DFT results

Compound & Symmetry & Method & Result \\
\hline
W2IrRh intermetallic & I4/mmm, No. 139 & r2SCAN & D(E) averaged from about 0.2 eV below to about 0.2 eV above EF 0.416 states/eV per atom; average electron speed at the Fermi level 7.716 10⁵ m/s; Drude ħω_p (rms average over x, y and z) 7.081 eV; intraband plasma energy for polarisation parallel to the basal plane 7.298 eV; free-carrier plasma energy in the c direction 6.627 eV; product of resistivity and electron mean free path, averaged over directions 8.424 10⁻¹⁶ Ω m² \\
NaLaHfO4 & P4/nmm & evGW0@r2SCAN & calculated bandgap energy 5.4 eV \\